InAlSb₂ (P4̄m2), gap: HSE06, wavelength: 589, thickness: 500 / r2SCAN+rVV10 with independent particles and HSE06's gap, at long wavelengths / static refractive index in the independent-particle approximation: 3.39 / zero-frequency birefringence at the independent-particle level: 0.007
CsRbBr6 (P21/m) / DFT-HSE06 / calculated energy gap: 3.31 eV